DFT results

DFT-PBEsol predicts that Si impurity at the bcc Mo Σ7 (321)[-111] symmetric tilt GB (solute coverage of one atom per 0.93 nm²) (remark: only its sign in r2SCAN was checked against measurements) has a change in ideal work of separation per segregant atom, Rice-Wang thermodynamic model, segregant at its most favourable site on either fracture surface (negative if embrittling) of -0.48 eV.

DFT-r2SCAN predicts that Cl in fcc Cu at the Σ = 11 symmetric tilt boundary, GB plane (332), rotation axis [1-10] (solute coverage of one atom per 1.20 nm²) (remark: only its sign was checked against measurements) has a free-surface minus interface segregation energy per solute atom (Rice-Wang, negative = embrittling), with the solute at its as-cleaved surface site of -2.06 eV and a ΔW_sep (solute at its as-cleaved surface site) of -0.28 J m-2.